Calculated properties

## Ag2MnSnS4 (space group I-42m)
DFT-HSE06 results
electron band mass: 0.18 m_0

## Ti3WPd2 (space group Cmmm, no. 65), at 4.5 GPa
HSE12s+SOC results
density of states within about 0.2 eV of the Fermi energy: 0.722 states/eV per atom

## Ba2SrCaS4 (space group P2/m), +0.75% uniaxial strain along [100]
sX-LDA results
mean atomic volume: 28 Å^3/atom

## TaTiNb4Si4 (space group P4/m, no. 83), -0.5% biaxial strain in the (001) plane
DFT-r2SCAN results
minimum optical phonon frequency ω_min at the Γ point (imaginary modes negative): 112.5 cm-1

## InGa4PAs4 (space group R3m), +1.5% biaxial strain in the (0001) plane
DFT-HSE06 results
remark: without LO-TO splitting
highest-frequency Γ mode without LO–TO splitting: 362 cm-1

## BaLaSc2O6 (space group Fm-3m)
SevenNet-l3i5 (machine-learned potential) results
mean atomic volume: 14 Å^3/atom

## SrAl2C2 (space group P-3m1, no. 164)
DFT-PBEsol results
bulk modulus K: 122 GPa

## Ga2Si2O7 (space group Fd-3m, no. 227)
DFT-HSE06 results
calculated energy gap: 3.5 eV

## B2 MgSc (space group Pm-3m)
DFT (LDA) results
mean atomic volume: 22 Å^3/atom

## CsNO3 (space group Pmmn, no. 59)
DFT-HSE06 results
calculated minimum direct energy gap: 5.258 eV

## CdGaAsSe (space group R3m, no. 160)
DFT-r2SCAN results
harmonic mean of the directional hole effective masses: 0.108 m_0

## FeIr3 (space group Fmmm)
mBEEF results
net magnetic moment μ: 0.8 Bohr magnetons per atom

## Ti2Ir2BiSb (space group P-4m2, no. 115), on the lattice of Hf2Ir2BiSb
optB88-vdW results
minimum optical phonon frequency ω_min at the Γ point (imaginary modes negative): 48.14 cm-1

## defect chalcopyrite MnGa2S4, -3% biaxial strain in the (001) plane
DFT-r2SCAN results
remark: without LO-TO splitting
highest-frequency Γ mode without LO–TO splitting: 369 cm-1

## C15 ZrCo2 (space group Fd-3m, no. 227)
WC results
calculated energy gap: 0.0 eV

## Zn5Ag3Al4 (space group Cm, no. 8)
DFT-r2SCAN results
mean atomic volume: 16 Å^3/atom

## TaMo2Pt (space group Ama2)
optB88-vdW results
density of states within about 0.2 eV of the Fermi energy: 1.067 states/eV per atom

## Al2SSe2 (space group Cc, no. 9)
DFT-PBEsol results
electron band mass: 0.22 m_0

## LaTaN2O (space group Pmc21)
DFT-PBEsol results
ΘD (elastic): 463.1 K

## NiPt3Si8 (space group Pm-3m, no. 221)
DFT-r2SCAN results
formation energy: -0.4 eV/atom

## TiCdGa2 (space group P4/mmm, no. 123)
DFT-HSE06 results
elastic stiffness constant C13: 61.47 GPa
elastic stiffness constant C33: 190.1 GPa
elastic stiffness constant C44: 41.17 GPa
Poisson's ratio (Hill): 0.278
isotropic aggregate VP: 4.821 km s⁻¹
transverse elastic wave velocity in the polycrystal: 2.675 km s⁻¹

## CdPb3Se4 (space group Pm-3m)
DFT-PBEsol results
density of states within about 0.4 eV of the Fermi energy: 0.155 states/eV per atom
shear modulus (VRH average): 28.20 GPa
Young's modulus E in the Hill approximation: 72.49 GPa
maximum phonon frequency at Γ (simulation cell): 110.0 cm-1
Poisson's ratio (Hill): 0.285
isotropic aggregate VP: 3.408 km s⁻¹

## TaPd2 (space group Cmcm, no. 63), +1.6% biaxial strain in the (001) plane
r²SCAN-L results
remark: doubtful
energy difference ΔE with respect to the unstrained lattice: 10.17 meV per atom
direction-averaged in-plane stress σip (positive for tension): 5.833 GPa

## Cr4Te3Se5 (space group R3)
DFT-HSE06 results
remark: doubtful
mean atomic volume: 22 Å^3/atom

## ordered BaZn0.75Hg0.25As (space group P1, no. 1)
DFT-r2SCAN results
minimum optical phonon frequency ω_min at the Γ point (imaginary modes negative): 42.31 cm-1

## WNi2Pt2 (space group C2/m, no. 12)
DFT-HSE06 results
calculated energy gap: 0.0 eV

## Ba3Be3AsP2H3 (space group R3, no. 146)
SCAN+rVV10 results
formation energy: -0.8 eV/atom

## SrMn2Bi2 (space group P-3m1, no. 164), on the lattice of CaMn2Bi2
DFT-HSE06 results
minimum optical phonon frequency ω_min at the Γ point (imaginary modes negative): 52.30 cm-1

## Ta2Nb3WC4 (space group Pm, no. 6)
DFT-r2SCAN results
mean atomic volume: 13 Å^3/atom

## NbWSe2Te2 (space group P3m1, no. 156)
rVV10 results
minimum optical phonon frequency ω_min at the Γ point (imaginary modes negative): 20.52 cm-1

## In2B3As2Sb3 (space group Imm2, no. 44)
AM05 results
mean atomic volume: 22 Å^3/atom

## MgHfP2 (space group R-3m)
HISS results
calculated energy gap: 0.0 eV